Calculated properties

At the r²SCAN+rVV10 level, pyridine adsorbed on bare TiN(100) (1.16 nm² cell) shows a nearest-neighbour distance from the molecule's N to surface Ti of 2.06 Å, a nearest-neighbour distance from the molecule's C to surface Ti of 2.26 Å, a max. intramolecular C-C elongation (adsorbed vs. gas phase) of 6 % and a Bader charge of the adsorbate of -1.06 e.